{"formula": "CoGe₄Ni₇Si₄", "sg": "Pm", "case": "-1% biaxial strain in the (010) plane", "xc": "r2SCAN", "longest distance from Si to its first shell of neighbours [Å]": 2.735, "strain normal to the (010) plane [%]": 1.270}
{"formula": "HfSb₂SrTe₂", "sg": "P4mm", "case": "-0.75% biaxial strain in the (100) plane", "xc": "PBEsol", "energy relative to the unstrained cell [meV/atom]": 0.539, "mean in-plane stress, positive in tension [GPa]": -0.491}
{"formula": "Ba₂O₆SnTi", "sg": "Pmm2", "case": "at 9 GPa", "xc": "PBE", "lattice constant a [Å]": 4.041, "lattice constant b [Å]": 8.040, "lattice constant c [Å]": 4.075, "density [g/cm³]": 6.739, "mean distance to the nearest neighbour [Å]": 2.129, "shortest distance from Sn to its first shell of neighbours [Å]": 2.020}
{"formula": "ordered CdSe₀.₅Te₀.₅", "sg": "R3̄m", "xc": "r²SCAN+rVV10", "density of states within about 0.2 eV of the Fermi level [states/eV per atom]": 0.218, "mean Fermi velocity [10⁵ m/s]": 4.321}